Simulation summary

compound	space group	case	functional	result
double perovskite Ba2ZnOsO6	-	-	r²SCAN	mean combined spin moment of each Os atom and the polarization it induces 1.97 Bohr magnetons
rhombohedral Y3MgN	R-3c, No. 167	-	r²SCAN	incompressibility 72 GPa
FeNiB	Ima2	-	r²SCAN	stiffness matrix element C11 335 GPa; stiffness matrix element C12 186 GPa; stiffness matrix element C13 209 GPa; stiffness matrix element C22 403 GPa; stiffness matrix element C23 175 GPa; stiffness matrix element C33 389 GPa
tetragonal YAg4	I4/m, No. 87	-	r²SCAN	Y 4d PDOS at E_F (states/eV/Y atom) 0.88; Ag 4d PDOS at E_F (states/eV/Ag atom) 0.032
rhombohedral Ca3PdPt6B2	R-3m, No. 166	-	r²SCAN	Ca 3d PDOS at E_F (states/eV/Ca atom) 0.12; Pd 4d PDOS at E_F (states/eV/Pd atom) 0.13; Pt 5d PDOS at E_F (states/eV/Pt atom) 0.12; B 2p PDOS at E_F (states/eV/B atom) 0.16
tetragonal TaNb2Mo3	P4/mmm, No. 123	-	r²SCAN	shear modulus 77.9 GPa; Young's modulus 210 GPa; Poisson's coefficient ν 0.35; density ρ 10.9 g/cm³; inverse volume compressibility 231 GPa; A_U 0.73
monoclinic SrLaI4	C2/c, No. 15	-	HSE06	computed band gap including spin-orbit coupling 0.00 eV
monoclinic RbKCuCl4	P2_1/m, No. 11	-	r²SCAN+rVV10 shifted to the HSE06 gap	computed blueshift of the absorption onset from the bandgap 0.01 eV; photon energy at which the direct absorption coefficient reaches 10 μm⁻¹ 3.21 eV; coefficient of direct absorption for 589 nm light 0.00 per μm; limiting efficiency of a 0.5-micrometre-thick solar cell based on the direct absorption spectrum 12.1 %
hexagonal Zr3Ir2CuAl3	P-62m, No. 189	-	r²SCAN	plasma energy ħω_p 3.54 eV; r.m.s. Fermi speed 4.77 ×10⁵ m/s; ρλ 23.0 ×10⁻¹⁶ Ω m²; min. plasma freq. 1.46 eV; maximum plasma frequency 5.78 eV; ρλ product along the best axis 9.68 ×10⁻¹⁶ Ω m²
Sr3Mg2Bi4	C2/m	-	r²SCAN+rVV10	avg. Im ε_inter for λ from 800 to 2500 nm 2.3
tetragonal CoGa5	I4/mcm, No. 140	-	r²SCAN	heat of formation -0.11 eV/atom
MnSb3(PO4)4	Pm	121Sb Mössbauer spectrum	r²SCAN	mean isomer shift δ with respect to InSb -7.80 mm/s